Computed values

MgV2S6 (C2/m), +3% biaxial strain in the (001) plane, other dimensions held | r2SCAN | E_strain: 9.202 meV/atom | average in-plane stress (tensile positive): 1.962 GPa
calcium pyrovanadate (Ca2V2O7) (P-1), under biaxial strain of -1% in the (001) plane | r2SCAN | maximum distance from O to its first-shell neighbors: 1.873 Å | strain component in the direction normal to (001): 0.671 %
Co2FeSn3 (Cmmm) | PBEsol (remark: not the ground state; without LO-TO splitting) | maximum zone-center phonon frequency (no LO-TO splitting): 274 cm⁻¹
Cs2AgIrCl6 (P-3m1) | MS-PBEl | formation energy per atom: -1.08 eV/atom